{"formula": "BaTa5O8", "sg": "P4/m", "case": "neutral Ta vacancy (4-fold site), 28-atom cell", "xc": "DFT-HSE06", "DOS within ~0.4 eV of EF [states/eV per atom]": 0.164}
{"formula": "BaNiAuP", "sg": "P4/nmm", "case": "(100) surface plane, 5.8 Å film", "xc": "MVS", "work function φ [eV]": 3.01}